Computed values

* alpha-NaFeO2-type KCeS₂: r2SCAN+rVV10 shifted to the HSE06 gap long-wavelength index of refraction 2.01, ε_inf 4.05, refractive index n (λ = 589 nm) 2.08, birefringence in the long-wavelength limit 0.110, birefringence value (Δn) at λ = 589 nm 0.133, Abbe number (ν_d) 19
* BiSbS₃ (Pnma): r2SCAN shifted to the HSE06 gap+SOC long-wavelength index of refraction 3.40, ε_inf 11.6, refractive index n (λ = 589 nm) 4.17, birefringence in the long-wavelength limit 0.351, birefringence value (Δn) at λ = 589 nm 0.542, photon energy at which the direct absorption coefficient reaches 1 μm⁻¹ 1.54 eV